Calculated properties

[r²SCAN + Boltzmann transport with a constant mean free path] hexagonal YGa₂ (P6/mmm, No. 191), r2SCAN-relaxed structure (remark: this method missed its lab check; the lattice has imaginary phonons at 295 K in one or more functionals): low-field ordinary Hall constant at 295 K for a field applied along the a direction (positive if hole-like) = 0.406 ×10⁻¹⁰ m³/C, initial slope dρ_H/dB of the ordinary Hall resistivity at 295 K for B ∥ c (negative if electron-like) = 1.35 ×10⁻¹⁰ m³/C, direction-averaged ordinary low-field Hall coefficient RH at 295 K (negative for electrons) = 0.722 ×10⁻¹⁰ m³/C
[ωB97M-V//ωB97X-D3(BJ)] ZrF₂ + O⁺ dissociation channel of isolated ZrOF₂⁺ (remark: not checked against measurements; a ground state's spin is unsure): energy of dissociation at 0 K = 10.80 eV